DFT results

Au2PbPAs [Amm2] by LDA -> DOS within ~0.2 eV of E_F 0.354 states/eV per atom
Ni-Ag compound NiAg [R-3m], +0.5% uniaxial strain parallel to [0001] by GGA-PBE (remark: doubtful) -> DOS within ~0.2 eV of E_F 0.997 states/eV per atom
AgCuN (silver copper nitride) [P-6m2] by GGA-PBEsol -> DOS within ~0.2 eV of E_F 0.401 states/eV per atom, Fermi-surface average of v_F 5.261 10⁵ m/s, energy per atom referenced to the P63/mmc structure -182.1 meV/atom
gamma′-TaCo3 by r²SCAN -> DOS within ~0.2 eV of E_F 0.814 states/eV per atom, Fermi-surface average of v_F 2.841 10⁵ m/s